{"compound": "rhombohedral KIBr₂", "space_group": "R3̄m, rhombohedral", "method": "PBEsol+D4", "effective mass of electrons [mₑ]": 0.69}